Computed values

formula	system	functional	remark	result
gas-phase dissociative ionization e⁻ + Mo(NtBu)(OH)2 → Mo(OH)2 + NtBu⁺ (rearranged) + 2 e⁻	-	r2SCAN-D4//ωB97X-D3(BJ)	not checked against measurements; a ground state's spin is unsure	E_th (thermochemical, 0 K) 10.54 eV
β-Ga2O3 (space group C2/m) doped with 6.3×10²⁰ cm⁻³ Sn substituting for 1.67% of the Ga	neutral impurity under periodic boundary conditions, site surrounded by 6 O, site-symmetry group m (C_s), cell held at the undoped r2SCAN lattice, without spin-orbit coupling	TASK on r2SCAN geometries	not checked against measurements	ΔE_V on doping (host-core aligned) -0.026 eV; spectral weight P_Km(k) of the valence band edge state 98 %; fraction of the valence band edge state on tin 0.0 %; doping-induced conduction band edge shift (aligned at the host cores) -0.100 eV; unfolded spectral weight of the conduction band minimum 98 %; Sn-projected weight of the conduction-band edge 2.8 %
substrate-free HfO2 film 7 cation layers thick, cut parallel to the (100) plane of the antipolar Pbca crystal	Miller indices referred to a 10.0 × 5.2 × 5.0 Å cell, clean surface	r2SCAN+rVV10	not checked against measurements	surface stress f_xx (x along the 5.04 Å cell edge, tensile > 0) 0.98 N/m; surface stress perpendicular to the 5.04 Å cell edge (tensile positive) 1.55 N/m; magnitude of the surface shear stress along the 5.04 Å cell edge 2.43 N/m
α-cristobalite SiO2(101) surface with 4.9 single silanol groups per nm²	band of the Si-O stretch of O bonded to Hf and Si (mixed with the Hf-O stretch of O bonded to Hf and Si; one mode per cell) at the reacting site before the step O-HfCl3* + NH3 → O-HfCl2(NH2)* + HCl (earlier: HfCl4 binds at O-H and loses Cl as HCl), cell area 1.6 nm²	r2SCAN+rVV10	such values missed their lab check in r2SCAN+rVV10	harmonic vibrational frequency 1029 1/cm; vibrational wavenumber in the harmonic approximation with hydrogen exchanged for deuterium 1031 1/cm